Calculated properties

## Si: the Si(001) surface with 3 O and 3 H added, structure f49647
PBEsol results
energy relative to the starting structure: -0.21 eV